DFT results

[r2SCAN with half a core hole] InGaZnO4 (amorphous, low density, 5.53 g/cm³), O atom (neighbours Zn at 1.95 Å (which has 4 O), Zn at 1.95 Å (4 O), Zn at 2.02 Å (4 O), Zn at 2.04 Å (4 O); 3.45 Å from the defect) at an O vacancy (charge 0; the missing O was bonded to 1 In, 1 Ga and 1 Zn; nearest metals Zn at 1.4 Å, Ga at 1.7 Å, In at 1.9 Å, Zn at 2.8 Å and Zn at 3.4 Å), 1 eV broadening, energies calibrated against the measured ZnO peak (remark: such values missed their lab check; a learned potential made the glass): onset of the O K-edge absorption (where the cross-section reaches 0.25 Mb) = 532.03 eV, centroid of the O K-edge absorption (over 528 to 548 eV) = 538.88 eV, peak energy of the O K-edge absorption (1st of 4 peaks) = 534.3 eV, peak energy of the O K-edge absorption (2nd of 4 peaks) = 536.5 eV, peak energy of the O K-edge absorption (3rd of 4 peaks) = 539.0 eV, peak energy of the O K-edge absorption (4th of 4 peaks) = 544.1 eV
[rev-vdW-DF2//r2SCAN+rVV10] copper (110) surface, bare before adsorption, with 2.8 × 10¹⁴ N atoms/cm² adsorbed, 0.72 nm² slab cell (remark: r2SCAN+rVV10 missed its lab check on level shifts): work function = 4.82 eV, change in work function from the unmodified surface = 0.09 eV
[scalar-relativistic MP2] two-atom system of uncharged Ge and La in free space, head-on approach along the lowest potential curve found, at the stated c.m. energy (remark: not checked against measurements): distance of closest approach (at 1 eV) = 1.978 Å, distance of closest approach (at 3 eV) = 1.886 Å, distance of closest approach (at 100 eV) = 1.176 Å, distance of closest approach (at 300 eV) = 0.911 Å, distance of closest approach (at 1000 eV) = 0.668 Å, distance of closest approach (at 3000 eV) = 0.472 Å
[r2SCAN + T-matrix] 3C-SiC, H interstitial, net charge -1 e (remark: not checked against measurements; the defect's scattering is probably a little low; a weak resonance can come from the cell's size): resonant phonon-scattering frequency = 7.2 THz
[HSE06 on r2SCAN+rVV10 geometries] ZrO2 (polar orthorhombic Pca2₁) doped with Pb on 6.25% of the cation sublattice and charge-balanced by vacancies on 3.12% of O sites, stress-free, one Zr30Pb2O62 SQS, most favourable unconstrained ferroelectric reversal path identified in a cell of 32 f.u.: computed band gap (at the transition state) = 4.00 eV
[r2SCAN] MgO, pair made of a N-on-O substitution and a H interstitial, charge 0, C3v symmetry, local vibrational mode: the highest of 2, mainly a stretch of N-H: anharmonic fundamental wavenumber (along this mode alone) = 3299 cm-1, anharmonic first-overtone wavenumber = 6429 cm-1, anharmonic fundamental wavenumber (with D in place of H) = 2444 cm-1, anharmonic H/D wavenumber ratio = 1.350, anharmonic change of the wavenumber (from the harmonic one) = -4.8 %
[CCSD(T)//ωB97X-D3(BJ)] the gas-phase dissociative electron attachment e⁻ + RhF2Cl → RhFCl + F⁻ (remark: not checked against measurements): thermochemical threshold energy at 0 K = -0.45 eV
[scalar-relativistic r2SCAN] two-atom system of uncharged Mn and Pb in free space, classical trajectories on the repulsive branch of the lowest potential curve found, Pb impinging on stationary Mn, laboratory impact energy (remark: not checked against measurements): nuclear stopping cross section (at 477 eV) = 774 eV Å², nuclear stopping cross section (at 1431 eV) = 1440 eV Å², nuclear stopping cross section (at 4772 eV) = 2620 eV Å², nuclear stopping cross section (at 14315 eV) = 4300 eV Å²
[r2SCAN] Ru on W's site in amorphous W36Si14N50, mean over sites (remark: not checked against measurements; a learned potential made the glass; other atoms move most in some hops; the glass settled further at some sites; sites were chosen for an easy hop of the host's atom): barrier to hop into a neighbouring W vacancy = 1.12 eV
[r2SCAN+rVV10//rev-vdW-DF2] reaction Ta(CH3O)5(g) + 2 SiCl4(g) → TaSi2(s) + 5 CO(g) + 7/2 H2(g) + 8 HCl(g) (remark: this method missed its lab check, putting depositions too far uphill): electronic reaction energy = 17.78 eV, reaction free energy with each gas at 1 bar (200 °C) = 7.19 eV, reaction free energy with each gas at 1 bar (300 °C) = 5.37 eV, reaction free energy with each gas at 1 bar (400 °C) = 3.55 eV
[harmonic transition-state theory on r2SCAN+rVV10//rev-vdW-DF2] Mo(NH3)(CO)2* → Mo(CO)2* + NH3* on the Mo/N-terminated β-Mo2N(001) surface (remark: the same calculation in rev-vdW-DF2 missed its lab check on barriers; the surface itself rearranges; the program warned about an electronic state): log10 of the backward rate constant in s⁻¹ (300 °C, per site at unit coverages) = 3.0
[r2SCAN+rVV10] wurtzite GaN alloyed with La at 33.3% of the cation sites, single-domain (0001) epitaxial film, +3% biaxial strain, alloy modeled by one Ga32La16N48 SQS: clamped-ion piezoelectric constant e33 = -0.86 C/m², internal-strain part of the piezoelectric constant e33 = 2.04 C/m², clamped-ion elastic constant C33 = 296 GPa
[r2SCAN on HSE06 geometries] monoclinic HfO2 (P2_1/c, monoclinic), As-on-O substitution, charge 0, spin 1/2, on the O site with 3 Hf at a mean 2.08 Å, about C1 symmetry, nucleus: O with 3 Hf at 2.02 to 2.27 Å, 2.64 Å from the atom with the most spin (remark: this charge is never the stable one): quadrupole coupling eQVzz/h of ¹⁷O = 0.62 MHz, net spin on the atom (in its Voronoi cell) = 0.073 electrons
[r2SCAN ΔSCF on r2SCAN+rVV10 geometries] amorphous SiO2 with 4.1 OH per nm², C atom (in a molecule with no bond to the surface; bonded to 2 H and 2 C; 0.9 Å below the adsorbate-free surface's top heavy atom) of intact adsorbed HexSH, coverage 0.69 per nm² (remark: its lab check passed, but had no case like this; one small patch, and a learned potential made the glass; the surface is metastable, as it has a lower form): core-level C 1s binding energy (from the vacuum level of the adsorbate-free surface, calibrated to one measured line) = 290.02 eV
[r2SCAN with HSE06 band edges] ScAl7N8 (Cm, monoclinic), C-on-N substitution, ordered alloy, 4b site with 3 Al and 1 Sc nearest neighbors at an average distance of 1.91 Å (remark: the host's gap may be too narrow; this method missed its lab check): transition level above valence band (+1/0) = 0.94 eV, transition level below conduction band (+1/0) = 4.40 eV, transition level above valence band (0/-1) = 2.60 eV, transition level below conduction band (0/-1) = 2.75 eV
[ωB97X-D3(BJ)] gaseous IrO2I, name: iododioxoiridium: Hirshfeld charge on the Ir atom = 0.47 e, Hirshfeld charge on each O atom = -0.22 e, Hirshfeld charge on the I atom = -0.03 e
[ωB97M-V//ωB97X-D3(BJ)] gaseous BEt3, name: triethylborane: change in the cation's energy on relaxing from the neutral's geometry = -0.83 eV
[ωB97M-V//ωB97X-D3(BJ)] the gas-phase dissociative electron attachment e⁻ + IrOBr2 → IrBr2 + O⁻ (remark: not checked against measurements; unsure, as CCSD(T) disagrees): thermochemical threshold energy at 0 K = 2.57 eV
[PBEsol on r2SCAN geometries] WSi2 (I4/mmm, tetragonal), vacancy-mediated migration of Pt, substitutional on the Si site, paired with V_Si (remark: not checked against measurements; may not be converged with the cell's size): solute-vacancy binding energy (positive if they attract) = -0.08 eV
[r2SCAN] Sn replacing Ga, with added F, close to the interface of the a-SiO2/a-InGaZnO4 heterostructure, model no. 2, 6.3 Å from interface 1 on the amorphous InGaZnO4 side (remark: one site in one model; includes a wider rearrangement of the stack; not checked against measurements): binding energy (positive if bound) relative to a free F atom (Fermi level at the VBM of amorphous InGaZnO4) = 2.53 eV, binding energy (positive if bound) relative to a free F atom (Fermi level at mid-gap of amorphous InGaZnO4) = 3.28 eV, binding energy (positive if bound) relative to a free F atom (Fermi level at the CBM of amorphous InGaZnO4) = 4.04 eV
[HSE06//r2SCAN+rVV10] restructured a-Ta2O5 with OH groups after adsorption of 4.7 HF molecules per nm², 1.27 nm² slab cell (remark: a rebuilt layer, which a real surface needn't reach; one patch of a glass that a learned potential made): shift of the vacuum level from the unmodified surface (against the potential deep in the slab) = 0.94 eV
[harmonic transition-state theory on RPBE//rev-vdW-DF2] dissociation step *Rh(C2H5)(PF3)2 → *Rh(PF3)2 + *C2H5 on the (111) facet of Rh: log10 of the forward rate constant in s⁻¹ (200 °C) = 6.4, log10 of the forward rate constant in s⁻¹ (300 °C) = 7.5, log10 of the forward rate constant in s⁻¹ (400 °C) = 8.3, log10 of the backward rate constant in s⁻¹ (300 °C, per site at unit coverages) = 5.9
[LAK on r2SCAN geometries] amorphous In-Ga-Zn oxide (In:Ga:Zn = 5:1:6), O vacancy (charge +1; the missing O was bonded to 2 In and 2 Zn; nearest metals In at 2.0 Å, Zn at 2.0 Å, In at 2.5 Å, Zn at 2.7 Å and Zn at 3.1 Å) (remark: not checked against measurements; a learned potential made the glass; it may ionize in a larger cell; this form is never the stable one in HSE06): standard deviation of the whole ESR pattern from In, Ga and H hyperfine splittings = 306.5 mT, standard deviation of the whole ESR pattern from In, Ga and H hyperfine splittings (without the nucleus that adds most) = 56.7 mT, participation ratio of the spin (as a share of a cell of about 160 atoms) = 0.076
[a collision-limit estimate on r2SCAN-D4//PBE0-D3(BJ)] gas-phase reaction Sc(iBu)Cl2 → ScCl2 + iBu (remark: not checked against measurements): log10 of an upper bound on the high-pressure rate constant in s⁻¹ (200 °C) = -10.6, log10 of an upper bound on the high-pressure rate constant in s⁻¹ (300 °C) = -5.3, log10 of an upper bound on the high-pressure rate constant in s⁻¹ (400 °C) = -1.6